First-principles data

crystal  symmetry  method  result
Ge₁₉P₄Br₄ clathrate  -  r²SCAN  electrons per atom (filled shells, Ge 4s) 1.3; band centre from the valence band top (filled shells, Ge 4s) -8.15 eV; electrons per atom (filled shells, Ge 4p) 2.6; electrons per atom (filled shells, P 3p) 3.4; electrons per atom (filled shells, Br 4p) 5.5; band centre from the valence band top (filled shells, Br 4p) -1.44 eV
CaNbWO6  Pc  r2SCAN+U  electrons per atom (filled shells, Nb 4d) 2.5; band centre from the valence band top (filled shells, Nb 4d) -5.62 eV; electrons per atom (filled shells, W 5d) 3.2; band centre from the valence band top (filled shells, W 5d) -5.37 eV; electrons per atom (filled shells, O 2p) 4.9; band centre from the valence band top (filled shells, O 2p) -4.43 eV